## MgScHf2N4 [Pmma]
r²SCAN results
bulk modulus K: 232 GPa

## 3R beta-CuSCN
r²SCAN results
bulk modulus K: 53 GPa